Calculated properties

cubic germanium (Ge) (Fd-3m, cubic), substitutional Te on the Ge site at the (111) extrinsic stacking fault, charge state 0 by r2SCAN -> net atomic charge of Te from Bader analysis, site nearest the fault plane -0.22 e, nearest-neighbour distance of Te at the site closest to the fault plane 2.675 Å, Bader charge of Te far from the fault -0.20 e, shortest interatomic distance to Te at a site far from the fault 2.746 Å, relaxation volume at a bulk-like site far from the fault plane 20.9 Å3
cubic molybdenum (Mo) (Im-3m, cubic), substitutional Te on the Mo site at the maximum of the generalized stacking fault energy (GSFE) curve for 1/2[11-1] slip on the (112) plane by r2SCAN -> net atomic charge of Te from Bader analysis, site nearest the fault plane -0.66 e, nearest-neighbour distance of Te at the site closest to the fault plane 2.761 Å, Bader charge of Te far from the fault -0.69 e, shortest interatomic distance to Te at a site far from the fault 2.786 Å, relaxation volume at a bulk-like site far from the fault plane 3.8 Å3
hexagonal gallium nitride (GaN) (P6<sub>3</sub>mc, hexagonal), substitutional Te on the N site at the (0001) extrinsic stacking fault, charge state +1 by r2SCAN -> net atomic charge of Te from Bader analysis, site nearest the fault plane -0.65 e, nearest-neighbour distance of Te at the site closest to the fault plane 2.419 Å, Bader charge of Te far from the fault -0.68 e, shortest interatomic distance to Te at a site far from the fault 2.427 Å
W (Im-3m), Te on W's site at the coherent twin boundary on (112) by r2SCAN -> net atomic charge of Te from Bader analysis, site nearest the fault plane -0.58 e, nearest-neighbour distance of Te at the site closest to the fault plane 2.791 Å, Bader charge of Te far from the fault -0.56 e, shortest interatomic distance to Te at a site far from the fault 2.793 Å, relaxation volume at a bulk-like site far from the fault plane 3.4 Å3
hexagonal zinc oxide (ZnO) (P6<sub>3</sub>mc, hexagonal), Te solute atom at an O lattice site near the I2 SF on (0001), charge state 0 by r2SCAN -> net atomic charge of Te from Bader analysis, site nearest the fault plane -0.64 e, nearest-neighbour distance of Te at the site closest to the fault plane 2.469 Å, Bader charge of Te far from the fault -0.66 e, shortest interatomic distance to Te at a site far from the fault 2.473 Å, relaxation volume at a bulk-like site far from the fault plane 21.0 Å3